DFT results

Hf3NbSi6As2 in C2/m
functional: r²SCAN
net spin moment: 0.00 μ_B/atom

Ag12RuO4(PO4)3 in F23
functional: r²SCAN
heat of formation: -1.00 eV/atom

Rh₃In₅AlTe in Fmm2, #42, (011) slab
functional: GGA-PBEsol
surface energy: 1.10 J m-2

Mg₃Te₂Se in Cmc2₁, #36
functional: r²SCAN+rVV10
V/N: 30.7 Å^3/atom